First-principles data

| compound | case | functional | remark | result |
|---|---|---|---|---|
| adlayer of CN on the Al-terminated (110) surface of Al$_{3}$Ta | supercell area of 1.4 nm² | rev-vdW-DF2 | not checked against measurements; the surface itself rearranges; at best metastable in rev-vdW-DF2; lies above a mixture of thinner and denser layers in rev-vdW-DF2; may be far too high, as forms that rebuild the surface were set aside | average formation energy ΔE$_{form}$ per adsorbed species at 8.6 adsorbates/nm², with gaseous CH$_{4}$, NH$_{3}$ and H$_{2}$ as references 2.50 eV |
| atomic Cl adlayer on Al/Co-terminated CoAl(110) | supercell area of 0.91 nm² | RPBE//rev-vdW-DF2 | not checked against measurements; the surface itself rearranges | average formation energy per adsorbed species at 11.0 per square nanometre, relative to Cl$_{2}$ in the gas phase -1.23 eV |
| HCOO-covered Mo(111) | supercell area of 1.2 nm² | r2SCAN+rVV10//rev-vdW-DF2 | the surface itself rearranges; at best metastable in rev-vdW-DF2; a forced packing, past saturation | average formation energy ΔE$_{form}$ per adsorbed species at 13.3 adsorbates/nm², with gaseous H$_{2}$O, CH$_{4}$ and H$_{2}$ as references 1.56 eV |
| adlayer of CN on the Si-terminated (111) surface of NiSi$_{2}$ | supercell area of 1.15 nm² | RPBE//rev-vdW-DF2 | not checked against measurements; the surface itself rearranges; lies above a mixture of thinner and denser layers in rev-vdW-DF2; may be far too high, as forms that rebuild the surface were set aside | average formation energy ΔE$_{form}$ per adsorbed species at 11.3 adsorbates/nm², with gaseous CH$_{4}$, NH$_{3}$ and H$_{2}$ as references 3.47 eV; average formation energy ΔE$_{form}$ per adsorbed species at 14.8 adsorbates/nm², with gaseous CH$_{4}$, NH$_{3}$ and H$_{2}$ as references 3.61 eV |
| adlayer of SiF on the Si-terminated (110) surface of Mo$_{3}$Si | supercell area of 1.35 nm² | optB88-vdW//rev-vdW-DF2 | not checked against measurements | average formation energy ΔE$_{form}$ per adsorbed species at 0.7 adsorbates/nm², with gaseous HF, SiH$_{4}$ and H$_{2}$ as references -1.63 eV; average formation energy ΔE$_{form}$ per adsorbed species at 3.0 adsorbates/nm², with gaseous HF, SiH$_{4}$ and H$_{2}$ as references -1.71 eV; average formation energy ΔE$_{form}$ per adsorbed species at 5.9 adsorbates/nm², with gaseous HF, SiH$_{4}$ and H$_{2}$ as references -1.59 eV; average formation energy ΔE$_{form}$ per adsorbed species at 8.9 adsorbates/nm², with gaseous HF, SiH$_{4}$ and H$_{2}$ as references -1.49 eV; average formation energy ΔE$_{form}$ per adsorbed species at 11.8 adsorbates/nm², with gaseous HF, SiH$_{4}$ and H$_{2}$ as references -1.32 eV |
| CHC adsorbate layer on the mixed Mo–N termination of β-Mo$_{2}$N(001) | supercell area of 1.08 nm² | rev-vdW-DF2 | not checked against measurements | average formation energy per adsorbate at a coverage of 9.3 nm⁻², relative to gas-phase CH$_{4}$ and H$_{2}$ 3.04 eV |
| adlayer of dmap on Ni/Si-terminated NiSi(111) | 1.54 nm² cell, dmap: 1-dimethylamino-2-propoxide | RPBE//rev-vdW-DF2 | not checked against measurements; lies above a mixture of thinner and denser layers in rev-vdW-DF2 | integral formation energy per adsorbate at 3.2 nm⁻² coverage, vs. CH$_{4}$(g), H$_{2}$O(g), NH$_{3}$(g) and H$_{2}$(g) 5.66 eV |
| SiH-covered Cu(111) | supercell area of 0.9 nm² | rev-vdW-DF2 | at best metastable in rev-vdW-DF2 | average formation energy per adsorbate at a coverage of 14.4 nm⁻², relative to gas-phase SiH$_{4}$ and H$_{2}$ -0.15 eV |
| an adlayer of atomic Si on Co/Si-terminated CoSi2(110) | 1.21 nm² cell | optB88-vdW//rev-vdW-DF2 | not checked against measurements; at best metastable in rev-vdW-DF2 | average formation energy per adsorbate at a coverage of 16.5 nm⁻², relative to gas-phase SiH$_{4}$ and H$_{2}$ -0.08 eV |
| C$_{2}$H$_{5}$-covered Ru(0001) | supercell area of 1.02 nm² | r2SCAN+rVV10//rev-vdW-DF2 | at best metastable in rev-vdW-DF2; a forced packing, past saturation | average formation energy per adsorbate at a coverage of 9.8 nm⁻², relative to gas-phase CH$_{4}$ and H$_{2}$ 1.88 eV; average formation energy per adsorbate at a coverage of 10.8 nm⁻², relative to gas-phase CH$_{4}$ and H$_{2}$ 2.33 eV |
| adlayer of Al(CH$_{3}$) on the Al-terminated (110) surface of Al$_{3}$Ti | supercell area of 1.4 nm² | RPBE//rev-vdW-DF2 | not checked against measurements | mean formation energy per adsorbate at 0.7 per nm², against Al(s), CH$_{4}$(g) and H$_{2}$(g) 0.24 eV; mean formation energy per adsorbate at 2.9 per nm², against Al(s), CH$_{4}$(g) and H$_{2}$(g) 0.34 eV; mean formation energy per adsorbate at 4.3 per nm², against Al(s), CH$_{4}$(g) and H$_{2}$(g) 0.41 eV; mean formation energy per adsorbate at 5.7 per nm², against Al(s), CH$_{4}$(g) and H$_{2}$(g) 0.45 eV; mean formation energy per adsorbate at 8.6 per nm², against Al(s), CH$_{4}$(g) and H$_{2}$(g) 0.65 eV; mean formation energy per adsorbate at 10.0 per nm², against Al(s), CH$_{4}$(g) and H$_{2}$(g) 0.87 eV |
| CsCl-type RuSi(110) slab with Ru/Si termination and a CN adsorbate layer | supercell area of 0.97 nm² | r2SCAN+rVV10//rev-vdW-DF2 | not checked against measurements; the surface itself rearranges; at best metastable in rev-vdW-DF2 | average formation energy ΔE$_{form}$ per adsorbed species at 12.3 adsorbates/nm², with gaseous CH$_{4}$, NH$_{3}$ and H$_{2}$ as references 3.67 eV |